## 4H-carborundum, substitutional iron on the carbon site (FeC), 2a site, CN = 4 (Si), d_avg = 1.89 Å
r2SCAN with HSE06 band edges results
remark: such peaks were too low in GaN; this method missed its lab check on levels
peak emission energy Eem for hole capture at charge 0 (if radiative): 1.28 eV

## alpha-quartz silicon(IV) oxide, substitutional scandium on the silicon site (ScSi)
r2SCAN meta-GGA results
remark: this charge state isn't settled
local magnetic moment on the Sc atom in charge state +2, within its PAW sphere: 0.00 Bohr magnetons

## Ta in place of Hf paired with N in place of O at the 180° domain wall on (010) in polar orthorhombic (Pca21) Hf0.5Zr0.5O2, with the tetragonal pattern reversed and the polar layers in register, which is locally Pbca, cations ordered in planes that alternate along c, charge 0, defect at (0, 0, 0) and (0.25, -0.25, -0.25) of the non-polar parent's cell, 3-fold O site, one defect per 53 Å² of wall
r2SCAN+rVV10 results
minimum bond length at Ta in the minimum-energy configuration at the domain wall: 1.92 Å
Bader charge of Ta at its most stable site at the domain wall: 2.92 e
minimum bond length at N in the minimum-energy configuration at the domain wall: 1.92 Å
Bader charge of N at its most stable site at the domain wall: -1.59 e
shortest tantalum bond in the energetically preferred domain: 1.92 Å
QB(Ta), lower-energy domain: 2.92 e

## the gas-phase dissociation nBuOH → nBu + OH, parent molecule: 1-butanol
ωB97M-V//ωB97X-D3(BJ) results
remark: not checked against measurements
dissociation energy at 0 K: 3.97 eV

## freestanding corundum-type Ga2O3 (α phase, R-3c) nanosheet with (01-12) faces and a thickness of 8 cation layers, indices for (a, b, c) = (5.0, 5.0, 13.4) Å, 3 H2O(ads) per 27 Å² on each side
one-shot HSE06 on r2SCAN+rVV10 orbitals and geometries results
remark: not checked against measurements; some molecules are loosely bound and turn easily; sensitive to the arrangement of H; the k-mesh can miss a band edge
ionization energy averaged over both surfaces: 8.79 eV
electron affinity referenced to the mean vacuum level of the two surfaces: 4.16 eV
calculated VBM–CBM gap (counting any surface states): 4.6 eV

## gadolinium-doped AlN, hexagonal BN-like polymorph with planarity enforced, 33.3% cation-site doping, wz (0001) in-plane lattice, ε∥ = +3%, 1 SQS, Al32Gd16N48
DFT-LDA results
remark: not checked against measurements
ΔE vs. wurtzite film: 208.3 meV per formula unit

## p(2×1)-O/Mo(110) (0.5 ML, threefold hollow), C atom (in C2H5; bonded to 2 H and C, and to 2 Mo of the surface) of reacted AlEt3 (split into C4H10Al (on O) and C2H5 (on Mo)), adsorbed at a surface density of 0.89 × 10¹⁴ per cm²
r2SCAN ΔSCF on r2SCAN+rVV10 geometries results
remark: its lab check passed, but had no case like this; other products may be lower
carbon 1s electron binding energy below the Fermi level after calibration against a single experimental peak: 283.54 eV

## HCHO bound to hydroxylated monoclinic HfO2(-111), areal OH densities: terminal 2.3/nm², bridging 2.3/nm², molecularly adsorbed at 0.76 per nm²
ωB97M-V//r2SCAN+rVV10 results
remark: not checked against measurements; a bond of the surface opens
adsorption energy (negative if bound): -1.47 eV

## H-terminated Ge(001)-(2×1) except at the reaction site, reaction H2Se(g) → SeH* + H* (dissociative adsorption) at the two atoms of one dimer (bare Ge and bare Ge), surface supercell of 2.56 nm²
transition-state theory on HSE06-D3(BJ)//r2SCAN+rVV10 with a ωB97M-V cluster correction results
remark: r2SCAN+rVV10 missed its lab check on barriers
log10(rate/s⁻¹) per free site from the gas at 1 Torr, 500 °C: 4.5
log10 of the rate constant in s⁻¹ from the adsorbed state at 300 °C: 9.5
log10 of the rate constant in s⁻¹ from the adsorbed state at 400 °C: 9.8
log10 of the rate constant in s⁻¹ from the adsorbed state at 500 °C: 10.1

## amorphous InGaZnO4 (a-InGaZnO4), O atom (bonded to 2 Ga and 1 Zn; 3.43 Å from the defect) at an O vacancy holding one H (charge +1; as H on metal; the missing O was bonded to 2 Ga and 1 Zn; nearest metals Ga at 1.9 Å, Zn at 2.4 Å, Ga at 2.9 Å, Ga at 3.0 Å and In at 3.5 Å)
LAK on r2SCAN geometries results
remark: such values missed their lab check; a learned potential made the glass
¹⁷O quadrupole coupling constant (C_Q): 5.73 MHz

## LaF3(0001), reaction La(CH3)2* + F* → La vacancy + LaF(CH3)2(g) at a top La atom (originally bonded to 9 F), 1.33 nm² cell
HSE06-D3(BJ)//r2SCAN+rVV10 results
remark: not checked against measurements
E_des(etch product): 5.59 eV

## pair of neutral Ni and Os atoms in vacuum, lowest-lying state found, measured from the free-atom dissociation limit
scalar-relativistic MP2 results
remark: not checked against measurements
V(r = 0.35 Å): 7548.1 eV
V(r = 0.9 Å): 239.5 eV

## Er-doped wurtzite GaN with Er on 16.7% of cation sites, stress-free, single Ga40Er8N48 special quasirandom structure, collective polarization reversal through the hexagonal-BN-like intermediate
r2SCAN+rVV10 results
remark: not checked against measurements
polarisation switching barrier: 358.7 meV per formula unit
end-point energy difference of the switching path (final minus initial) at fixed dopant arrangement: 2.5 meV per formula unit
Psp (half the switching charge along c): 121.6 μC/cm2

## ZrNi4Zn in No. 216, cell and coordinates from the r²SCAN meta-GGA
DFT (PBEsol) results
ρ₀λ product (constant mean free path approximation): 17.0 ×10⁻¹⁶ Ω m²

## W at the Σ5 [001] symmetric tilt grain boundary with (210) boundary plane in fcc Ir, 1.21 solutes per nm² of boundary
r2SCAN meta-GGA results
remark: this method missed its lab check
minimum segregation energy over all sites, relative to the most stable bulk Ir site (negative if bound): -0.11 eV

## solid Zn(Me)2, molecular solid, P21/c, 4 f.u. per primitive cell
r2SCAN+rVV10//rev-vdW-DF2 results
remark: the same calculation in rev-vdW-DF2 missed its lab check on differences between like compounds
electronic sublimation energy (no vibrational corrections): 54.1 kJ/mol
enthalpy of sublimation at 298 K: 48.8 kJ/mol